At the r²SCAN+rVV10 level, Cr2Se3S (P3m1) (remark: may be too low, without LO-TO splitting) shows a highest phonon frequency of 401 cm-1.

According to r²SCAN, orthorhombic B1 F4 Tl1 (No. 62) has a highest phonon frequency of 1152 cm-1, a highest longitudinal phonon frequency at gamma of 1152 cm-1, a mean phonon frequency of 376 cm-1, a Debye temperature of the mean phonon frequency of 720 K, a widest phonon gap of 238 cm-1 and a zero point energy of 69.8 meV/atom.

According to r²SCAN, rhombohedral Ir1 Mg1 O6 Rh2 (No. 146) has a highest phonon frequency of 654 cm-1, a mean phonon frequency of 399 cm-1, a Debye temperature of the mean phonon frequency of 765 K, a widest phonon gap of 40 cm-1, a zero point energy of 74.2 meV/atom and an isochoric specific heat at 298 K of 0.349 J/(g K).

According to r²SCAN+U, tetragonal Cr1 Ge1 O6 Sb1 (No. 102) has a highest phonon frequency of 812 cm-1, a mean phonon frequency of 433 cm-1, a Debye temperature of the mean phonon frequency of 831 K, a widest phonon gap of 72 cm-1, a zero point energy of 80.6 meV/atom and an isochoric specific heat at 298 K of 0.455 J/(g K).